Simulation summary

## CuI (P3m1)
hybrid DFT (HSE06) results
computed band gap: 2.94 eV
expt.: CuI (γ, cubic, F-43m): band gap = 3.12 eV (direct, at low temperature)

## moganite (silicon dioxide) (C2/c), (001) slab, film 3.4 angstroms in thickness
DFT (r2SCAN) results
computed band gap: 5.64 eV
expt.: bulk SiO2 (amorphous): band gap = 9.1 eV